{"compound": "(SBr2)(POBr2Cl)", "space_group": "P21/m", "method": "r²SCAN+D4", "mass per unit volume [g/cm3]": 2.90}
{"compound": "Rb3AuSn2O3", "space_group": "P-3m1, no. 164", "method": "vdW-DF3-opt2", "mass per unit volume [g/cm3]": 5.24, "formation energy ΔE_cp relative to the most competing phases [meV per atom]": 26}
{"compound": "CaBe2Sb2", "space_group": "P-3m1, no. 164", "method": "r²SCAN+rVV10", "mass per unit volume [g/cm3]": 4.57, "cohesive energy per atom [eV/atom]": 3.51}
{"compound": "Li4Ba3Sn8", "space_group": "C2/m, no. 12", "method": "r²SCAN", "mass per unit volume [g/cm3]": 5.39, "formation energy ΔE_cp relative to the most competing phases [meV per atom]": -6, "cohesive energy per atom [eV/atom]": 3.16, "N(E_F) [per eV per atom]": 0.14}
{"compound": "K2TlSn3As3", "space_group": "P3m1, no. 156", "method": "r²SCAN", "mass per unit volume [g/cm3]": 5.11, "formation energy ΔE_cp relative to the most competing phases [meV per atom]": 39, "cohesive energy per atom [eV/atom]": 2.80, "N(E_F) [per eV per atom]": 0.15}
{"compound": "CrI2", "space_group": "C2/m", "experiment": "density 5.196 g/cm³ (monoclinic); CrI2 (phase not stated): cohesive energy 2.65 eV per atom (heats of formation)", "method": "r²SCAN+rVV10", "mass per unit volume [g/cm3]": 5.21, "formation energy ΔE_cp relative to the most competing phases [meV per atom]": 22, "cohesive energy per atom [eV/atom]": 2.79}
{"compound": "La2MgGa2", "space_group": "P4/mbm, no. 127", "method": "r²SCAN", "mass per unit volume [g/cm3]": 5.40, "formation energy ΔE_cp relative to the most competing phases [meV per atom]": 56, "cohesive energy per atom [eV/atom]": 3.60, "N(E_F) [per eV per atom]": 1.22}
{"compound": "Lu2HfO4S", "space_group": "Amm2, no. 38", "method": "r²SCAN", "mass per unit volume [g/cm3]": 9.42, "cohesive energy per atom [eV/atom]": 7.22}
{"compound": "Fe2GaGeN4", "space_group": "I-4", "method": "r²SCAN", "mass per unit volume [g/cm3]": 5.68, "cohesive energy per atom [eV/atom]": 4.62, "N(E_F) [per eV per atom]": 0.443}
{"compound": "NaV3Se6", "space_group": "Cm, no. 8", "method": "r²SCAN", "mass per unit volume [g/cm3]": 4.54, "formation energy ΔE_cp relative to the most competing phases [meV per atom]": 14, "cohesive energy per atom [eV/atom]": 4.00, "N(E_F) [per eV per atom]": 0.26}
{"compound": "TaRuP", "space_group": "Pnma, no. 62", "method": "GGA-PBE", "mass per unit volume [g/cm3]": 12.22, "formation energy ΔE_cp relative to the most competing phases [meV per atom]": -143, "cohesive energy per atom [eV/atom]": 6.91, "N(E_F) [per eV per atom]": 0.23}
{"compound": "double perovskite NaLa2TaO6", "method": "r²SCAN", "mass per unit volume [g/cm3]": 6.91, "formation energy ΔE_cp relative to the most competing phases [meV per atom]": -6, "cohesive energy per atom [eV/atom]": 6.75}